r²SCAN run on ScRhCuAu in Pmmm finished: formation energy = -0.7 eV/atom
PET-OMAD-S (machine-learned potential) run on CsRbLiRhBr6 in P3m1 finished: formation energy = -1.3 eV/atom
PET-OMAD-S (machine-learned potential) run on PdTe5 in P2/m finished: formation energy = -0.2 eV/atom
r²SCAN run on CsLiCuAgBr4 in C2 finished: formation energy = -1.2 eV/atom
LDA run on Mg3BAsO3 in P6_3/mmc (remark: doubtful: it includes the strain energy of another functional's geometry) finished: formation energy = -2.1 eV/atom
LDA run on Mg2LaTaO6 in C2/m finished: formation energy = -3.2 eV/atom
RPA@r2SCAN run on Hf3NbCN3 in Immm finished: formation energy = -1.5 eV/atom
PBEsol run on TiReSn2S8 in C2/m finished: formation energy = -0.6 eV/atom
PET-OMat-S (machine-learned potential) run on Hf2WPd in P4/mmm finished: formation energy = -0.4 eV/atom
r²SCAN run on SrAu2 in Fd-3m finished: formation energy = -0.6 eV/atom
PBEsol run on SrSnHgO2I2 in Cm finished: formation energy = -1.4 eV/atom
MACE-MPA-0+D3(BJ) (machine-learned potential) run on InClBr2 in Cm finished: formation energy = -1.2 eV/atom
r2SCAN+SOC run on MgWN2 in P6_3mc finished: formation energy = -0.7 eV/atom
MACE-MPA-0+D3(BJ) (machine-learned potential) run on BaCaSe2 in P63/mmc finished: formation energy = -2.1 eV/atom
HSE06 run on ZrIrPdAl in F-43m (remark: doubtful: it includes the strain energy of another functional's geometry) finished: formation energy = -1.0 eV/atom
r²SCAN run on Sc2AsSe in P4/mmm finished: formation energy = -1.8 eV/atom